First-principles data

Q: What does harmonic transition-state theory on rev-vdW-DF2 give for the reaction Co(Cp)* → Co(cyclo[CCHCHCHCH])* + H* on Si-terminated CoSi2(111) (remark: this method missed its lab check on barriers)?
A: The log10 of the forward rate constant in s⁻¹ (200 °C) is -6.0, the log10 of the forward rate constant in s⁻¹ (300 °C) is -2.7, the log10 of the forward rate constant in s⁻¹ (400 °C) is -0.4 and the log10 of the backward rate constant in s⁻¹ (300 °C, per site at unit coverages) is 1.4.

Task: estimate the PBE0-D3(BJ)//ωB97X-D3(BJ) result for the gas-phase dissociation Zr(CH2SiMe3)Cl3 → Zr(CH2SiMe3)Cl2 + Cl (remark: not checked against measurements).
Answer: bond dissociation energy at 0 K 5.08 eV